Simulation summary

Task: estimate the DFT (LDA) result for ordered YSi₀.₇₅Ge₀.₂₅ (Cm, monoclinic) (remark: doubtful: it includes the strain energy of another functional's geometry).
Answer: formation energy -0.93 eV atom⁻¹

Q: What does rVV10 give for C₂BiO₃ (C2/m, monoclinic) (-1.6% biaxial strain in the (100) plane)?
A: The volume is 13.9 A^3/atom.